ωB97M-V//ωB97X-D3(BJ) gives the gas-phase abstraction Rh(cod)Cp + OH → Rh(cyclo[CH2CH2CHCHCH2CHCHCH])Cp + H2O (cod: 1,5-cyclooctadiene) (remark: this method missed its lab check on activation energies) an enthalpy of the doublet transition state relative to the separated reactants at 298 K of -2.5 kJ/mol.
BEEF-vdW on rev-vdW-DF2 geometries predicts that an ordered monolayer of the phosphonic acid C2H7O3P (R-PO(OH)2 → RPO3H* + H*, R = ethyl, H* on a surface anion) on unmodified HfO₂(1̄11) in the monoclinic phase (packing density 4.58 molecules/nm², 2 per supercell) (remark: not checked against measurements; a proton has passed between the heads, so the equation gives their average form) has a reaction energy per molecule relative to the uncoated surface and gas-phase molecules (negative = favorable) of -2.24 eV.
r²SCAN predicts that a hydrogen interstitial defect neighboring the nitrogen self-interstitial (Hᵢ–Nᵢ) in w-AlN (charge 0, C1 symmetry, local vibrational mode: the 2nd highest of 4, a bend or wag of H across its bond to N) has a vibrational frequency in the harmonic approximation of 1497 cm^-1, a harmonic frequency ω with nitrogen-15 substituted for the defect's nitrogen-14 atom of 1495 cm^-1 and a harmonic wavenumber ν̃ with one nitrogen-14 atom 1.46 Å from the defect's nitrogen replaced by nitrogen-15 of 1495 cm^-1.
ωB97M-V/SMD//B3LYP-D4 with no outer waters gives the aqueous conversion of [Zn(NH2OH)2(H2O)4]²⁺ (octahedral, singlet, ligand bound by 1 O on N and 1 amine N, protonated at O on N and amine N) to [Zn(NH2OH)2(H2O)3]²⁺ (trigonal bipyramidal, singlet, ligand bound by 1 O on N and 1 amine N, protonated at O on N and amine N) (balanced by liquid water; ligand, in any protonation state: hydroxylamine) (remark: not checked against measurements; a structure keeps a stray imaginary mode) a change in standard Gibbs free energy at 25 °C of 12.0 kJ/mol.
r2SCAN+rVV10//rev-vdW-DF2 gives CC(C)CHCHCC adsorbed on the Ru (101̄5) facet (remark: the same calculation in rev-vdW-DF2 missed its lab check) a formation energy relative to CH₄(g) and H₂(g) of 7.74 eV.
r²SCAN predicts that V_O in amorphous In-Ga-Zn-O (In:Ga:Zn = 4:1:1 at. ratio) (mean of O bonded to 3 In and 1 Zn) (remark: a learned potential made the glass; not checked against measurements) has an energy offset from the mean O site, q = +2 of 0.03 eV.
TASK on r2SCAN geometries predicts that 4H-SiC (P63mc) with Sb on 1.56% of the C sites (7.6×10²⁰ cm⁻³) (periodic array of neutral dopants, site beside 4 Si (hexagonal), at the undoped r2SCAN lattice, site symmetry 3m, no spin-orbit coupling) (remark: not checked against measurements; another form is close in energy, and other methods may prefer it; the valence band edge is ill-defined) has a calculated mean energy of the Sb p level in the gap (above the valence band edge) of 0.040 eV, a calculated bottom of the Sb p level in the gap (above the valence band edge) of -0.29 eV, a calculated top of the Sb p level in the gap (above the valence band edge) of 0.37 eV, an occupancy of the Sb p level in the band gap of 100 % and a share on Sb of the Sb p level in the gap of 29 %.
r2SCAN+rVV10 predicts that Hf₀.₅Zr₀.₅O₂ (polar orthorhombic Pca2₁) doped with La on 12.5% of the cation sublattice and charge-balanced by vacancies on 3.12% of O sites (fully relaxed, single Hf₁₄Zr₁₄La₄O₆₂ SQS) has a mean strain-clamped static permittivity, electronic plus ionic of 27.1, a clamped static relative permittivity along a (long axis) of 23.8, an ε22^S (static) of 25.8 and a clamped static relative permittivity along the polar axis c of 31.6.
GGA-PBEsol gives Pd on C's site in C [Fd-3m] (charge +1, 1 unpaired electron) (remark: rough, as its spin state depends on the k-points) a minimum principal value of the onsite force-constant tensor Φii of the palladium atom of 35.3 eV/Å², an on-site IFC of Pd (intermediate axis) of 35.3 eV/Å² and an on-site force constant of Pd along the stiffest direction of 44.0 eV/Å².
RPBE gives the Σ25 (430)[001] symmetric tilt grain boundary in CsCl-type NiAl (remark: not checked against measurements; may depend on the cell's size) a work of separation per unit area of 2.39 J m⁻².
r2SCAN-D4//ωB97X-D3(BJ) gives the electron-induced ion-pair dissociation of gaseous LaCl₃(NH₃) into NH₃⁺ and LaCl₃⁻ (remark: not checked against measurements) a minimum energy thermochemically required for the reaction at 0 K of 9.64 eV.
RPBE ΔSCF on r2SCAN+rVV10 geometries gives a surface Mo atom (bonded to H and 10 Mo; level with the adsorbate-free surface's top heavy atom; one of 2 alike) beside the adsorbed product of the step SiH4 → SiH3* + H* on adsorbate-free Mo (110) facet (at a coverage of 0.89/nm²) (remark: its lab check passed, but had no case like this; the product may have lower forms) a Mo 3d5/2 BE (vs. EF, one-point calibration to experiment) of 227.71 eV and an EB(Mo 3d5/2) − EB(substrate Mo 3d5/2) of -0.19 eV.
CCSD(T)//ωB97X-D3(BJ) gives the gas-phase dissociative electron attachment e⁻ + Me2S2 → CH3SSCH2⁻ + H (parent molecule: dimethyl disulfide) (remark: not checked against measurements) a minimum energy thermochemically required for the reaction at 0 K of 2.44 eV.
LAK predicts that chlorine interstitial in an amorphous Al₂O₃ capacitor stack with Mo(110) electrodes (2.6 Å from the outermost atomic plane of the electrode at interface 1, 8.9×10¹³ cm⁻²) (remark: one site in one model; only its sign was checked against measurements) has an electron barrier shift (positive for an increase in effective work function) of 0.21 eV.
r2SCAN ΔSCF gives an In atom (neighbours O at 2.05, 2.06, 2.13 and 2.39 Å; H at 1.91 Å; nearest metal Zn at 3.17 Å; 1.86 Å from the defect) at an O vacancy holding one H (charge +1; as H on metal; the missing O was bonded to 3 In and 1 Ga; nearest metals In at 1.9 Å, In at 2.1 Å, Ga at 2.4 Å, In at 2.4 Å and Ga at 3.3 Å) in amorphous InGaZnO4 (remark: not checked against measurements; a learned potential made the glass; includes a lasting rearrangement of the glass; without the cell's charged background, about 0.2 eV higher per unit of positive charge) an In 3d binding energy relative to the average for indium in the defect-free film of 0.24 eV.
r2SCAN-D4/SMD//B3LYP-D4 predicts that aqueous Si-O scission with F⁻ as the etching species (Si(OH)F₂-OSi(OH)₃ cluster for SiO₂) (associative pathway, 3 additional explicit waters, etchant concentration 1 mol/L) (remark: this method missed its lab check) has a Gibbs free energy barrier at 25 °C (largest rise from the reactants or any preceding minimum) of 59.8 kJ/mol and a common logarithm of the transition-state theory (TST) rate per bond per second in 1 molar etchant at 25 °C of 2.3.
r2SCAN+rVV10 predicts that the reaction Cl(surface) + HF(g) → F(surface) + HCl(g) on (2×1)-reconstructed Si(100) with one Cl on every dimer atom after Cl→F exchange of 3.4 per nm² (1.18 nm² slab cell) (remark: this method missed its lab check on metals) has an average reaction energy from zero to this coverage of -0.18 eV and an interval-averaged reaction energy (coverage from 1.7/nm² to the current coverage) of -0.18 eV.
LAK on r2SCAN geometries predicts that an O atom (bonded to 4 In; 3.50 Å from the defect) at interstitial H (charge -1; as H on metal; nearest metals In at 1.8 Å, In at 2.0 Å, In at 2.5 Å, In at 3.3 Å and In at 3.7 Å) in a-In₂O₃ (remark: such values missed their lab check; a learned potential made the glass; usually not the lowest form at this charge; the sign means little, as η is near 1) has a ¹⁷O quadrupolar coupling constant C_Q of 1.80 MHz.
LAK ΔSCF on r2SCAN geometries predicts that an O atom (neighbours Ga at 1.80 Å (which has 4 O), Ga at 2.06 Å (6 O), In at 2.11 Å (5 O); 3.51 Å from the defect) at an O vacancy (charge 0; the missing O was bonded to 1 In, 1 Ga and 2 Zn; nearest metals Zn at 1.6 Å, Zn at 1.7 Å, In at 2.1 Å, Ga at 2.9 Å and Ga at 3.7 Å) in amorphous In-Ga-Zn oxide (In:Ga:Zn = 1:1:2) (remark: not checked against measurements; a learned potential made the glass; includes a lasting rearrangement of the glass) has an O 1s binding energy relative to the average for oxygen in the defect-free film of -0.14 eV.
r²SCAN gives the Σ19 (331)[1-10] symmetric tilt grain boundary in fcc Ir (remark: this method missed its lab check) an excess energy of the grain boundary per unit area of 1.421 J m⁻² and a Vxs/A of 0.33 Å.
GGA-PBEsol gives yttrium-substituted HfO₂ in the polar oIII phase (Pca2_1, 12.5 cat.% dopant aggregated on neighboring cation sites, compensated by V_O on 3.12% of the O sublattice) (cell and ions relaxed to zero stress, Hf₂₈Y₄O₆₂ cell, single-domain state, 1 along the long axis, 3 along P measured from the fluorite phase) (remark: not checked against measurements) a C44 of 72 GPa, a C55 of 58 GPa and a C66 of 97 GPa.
r²SCAN gives an In atom (bonded to 6 O; 3.76 Å from the defect) at an O vacancy holding two H (charge +2; as one H on metal and a hydroxyl; the missing O was bonded to 3 In; nearest metals In at 1.8 Å, In at 2.2 Å, In at 2.3 Å, In at 3.7 Å and In at 3.7 Å) in In-Ga-O in the amorphous phase (In:Ga at. ratio 3:1) (remark: not checked against measurements; a learned potential made the glass; without the cell's charged background, about 0.2 eV higher per unit of positive charge; with the core hole its sign may differ) an In 1s binding energy shift in the initial-state approximation, relative to the In mean in the pristine film of 0.12 eV and a defect-induced initial-state shift in the In 1s binding energy of the same atom of 0.12 eV.
ωB97M-V//ωB97X-D3(BJ) gives the gas-phase dissociation Hf(NCO)⁺ → Hf + NCO⁺ (remark: not checked against measurements; spin-contaminated; an atom's spin-orbit lowering may be too small) a dissociation energy (T = 0 K) of 10.20 eV.
PBE0-D3(BJ) predicts that the gas-phase reaction GeH3(nPr) → GeH2 + C3H8 has a modulus of the imaginary harmonic frequency of the transition structure of 1155 cm^-1, a breaking Ge-H bond length in the transition state of 1.532 Å, a breaking Ge-C bond length in the transition state of 2.330 Å and a RTS(C-H) for bond formation of 1.669 Å.
r2SCAN + SOC + Boltzmann transport gives CaCu5-type YCu₅ (remark: the same calculation in r2SCAN missed its lab check) an electron-phonon resistivity at 673 K along [100] of 30.7 μΩ-cm, a phonon-limited electrical resistivity along c at 673 K of 13.8 μΩ-cm and a ρph,avg at 673 K (average over directions) of 21.8 μΩ-cm.
rev-vdW-DF2 gives SiClOH on Si-terminated Mo₃Si(110) a nearest-neighbour O_ads–Mo_surf distance of 2.30 Å, a shortest bond between an Si atom of the adsorbate and an Si atom of the surface of 2.37 Å, a nearest-neighbour Si_ads–Mo_surf distance of 2.46 Å, an intramolecular O–H bond length of the adsorbed species of 0.98 Å, an intramolecular O–Si bond length of the adsorbed species of 1.75 Å and an intramolecular Si–Cl bond length of the adsorbed species of 2.08 Å.
r²SCAN gives an additional iridium atom in the amorphous Ta₃₉Al₁₄N₄₇ matrix (relaxation started from the biggest holes in the network, averaged over sites) (remark: a learned potential made the glass) an atoms-in-molecules (AIM) charge on Ir in its relaxed site of -1.38 e, an atoms-in-molecules (AIM) volume of Ir at its stable site of 21.9 Å3, a magnetic moment of Ir at rest of 0.0 Bohr magnetons and a distance from Ir to its nearest neighbor at rest of 2.15 Å.
r2SCAN+rVV10 predicts that wurtzite GaN with Hf on 18.8% of the cation sites and compensating vacancies on 6.25% of the cation sites (stress-free, one quasi-random Ga36Hf9N48 cell) (remark: not checked against measurements) has a c-axis longitudinal acoustic velocity with piezoelectric stiffening of 5.73 km s⁻¹.
ωB97X-D3(BJ) predicts that gaseous TaI3⁺ (doublet, cation of: tantalum triiodide) has a zero-point energy EZP of 0.056 eV.
r2SCAN+rVV10 predicts that SiH2 adsorbed on fluorinated α-Al2O3(0001), with 15.3 bridging F per nm² (coverage 0.73 per nm², intact) (remark: at best metastable, as a reacted form is lower in r2SCAN+rVV10) has a nearest nonbonded approach of adsorbate Si to surface F of 2.46 Å and a largest change in Si-H bond length on adsorption of -0.001 Å.
HSE06 ΔSCF on r2SCAN geometries gives a Ga atom (with a share of the trapped electrons; neighbours O at 1.88, 1.89 and 1.95 Å; nearest metal Ga at 2.57 Å; 1.76 Å from the defect) at an O vacancy (charge 0; the missing O was bonded to 2 Ga and 1 Zn; nearest metals Ga at 1.5 Å, Ga at 1.8 Å, Zn at 2.7 Å, Ga at 3.4 Å and Zn at 3.5 Å) in amorphous In-Ga-Zn oxide (In:Ga:Zn = 1:3:2) (remark: not checked against measurements; a learned potential made the glass) a Ga 2p binding energy relative to the average for gallium in the defect-free film of -0.41 eV.
B3LYP-D4/C-PCM gives the intermediate in the aqueous cleavage of the Si-O bond of Si(CH3)2-O in the ring Si(CH3)2O(SiH2O)2 (a cluster model of a low-k organosilicate) by F⁻ (3 further explicit waters, etchant at 1 mol/L, associative path; at this point: adduct) a Si–O distance to the leaving group of 1.688 Å, a new Si–F bond length of 2.009 Å and an angle of the new bond relative to the bond to the leaving group of 82 degrees.